Computed values

| crystal | symmetry | case | functional | remark | result |
|---|---|---|---|---|---|
| InAl₄P₂As₃ | I-4m2 | point defect Ti_In, 1 in every 5 substituted | r2SCAN | - | theoretical widest gap in the density of states around EF 0.795 eV; theoretical E_LUMO − E_HOMO 0.795 eV |
| Ba₂PdAg₃Sb₄ | P-4m2 | point defect Cd_Ag (4-fold site), 1 in every 12 substituted | r2SCAN | - | electronic DOS in a window of about ±0.4 eV centered on the Fermi energy 0.395 states/eV per atom |
| Na₂PdH₆ (111) surface | Fm-3m | 4.2 Å thick film | HSE06 | - | film thickness measured between the outermost atomic centers 1.917 Å; minimum interatomic distance 1.621 Å |
| CrPS₄ | C2/m | atomically thin sheet, thickness of 2 layers | HSE06 | - | ionization potential 6.60 eV |
| RaZnPF | P4/nmm | (100) surface, 8.3 Å film | PBEsol | - | conduction band minimum below the vacuum level 2.60 eV |
| low-pressure Mg₃BN₃ | - | point defect Er_Mg (4-fold site), 1 in every 24 substituted | PBEsol | doubtful | net spin magnetization integrated over the cell 2.444 μB; largest local magnetic moment (spin contribution) 2.426 μB |
| Si₇C₅ | Pm | - | HSE06 | - | electronic DOS in a window of about ±0.4 eV centered on the Fermi energy 0.123 states/eV per atom |
| Sr5BiAs2 | Fmmm | Ge substituting for As, 1 in 8 | PBEsol | - | substitution energy 1.48 eV |
| MgHgZn₂S₄ | I-42m | point defect Se_S, 1 in every 16 substituted | PBEsol | - | substitution energy 0.31 eV |
| ZnTiO₃ (010) surface | Cmc2₁ | 20.5 Å thick film | HSE06 | - | conduction band minimum below the vacuum level 3.04 eV |
| TaIrSi | F-43m | point defect Os_Ir, 1 in every 16 substituted | PBEsol | - | substitution energy 1.60 eV |
| MgGeNb₂O₈ | Cm | point defect Sn_Nb (site 2 of 2), 1 in every 8 substituted | r2SCAN | - | theoretical widest gap in the density of states around EF 2.630 eV; theoretical E_LUMO − E_HOMO 0.965 eV |
| Ti₂Ni (101) surface | I4/mcm | 13.2 Å thick film | HSEsol | - | work function 3.78 eV |
| Fe₂Co₂PtNi (10-10) surface | P-3m1 | 3.5 Å thick film | HSEsol | doubtful: it includes the strain energy of another functional's geometry | surface energy per unit area 2.37 J/m2 |
| SrPb₃Zr₄Se₁₂ | Pm | - | PBEsol | - | ΔEf -1.14 eV per atom |
| MgHfIr2 | P4/mmm | (110) surface, 4.5 Å film | SCAN+rVV10 | doubtful: it includes the strain energy of another functional's geometry | surface energy per unit area 2.31 J/m2 |